Calculated properties

With DFT (r2SCAN), we obtain for BaPd2AsP (I4/mmm) a C$_{abs}$/V of a small sphere in water (400–700 nm) of 21 μm²/μm³ and a C$_{abs}$/V of a small sphere in water (700–1350 nm) of 10 μm²/μm³.
With DFT (r2SCAN), we obtain for MoCr2B4 (Immm) a C$_{abs}$/V of a small sphere in water (400–700 nm) of 14 μm²/μm³ and a C$_{abs}$/V of a small sphere in water (700–1350 nm) of 3.6 μm²/μm³.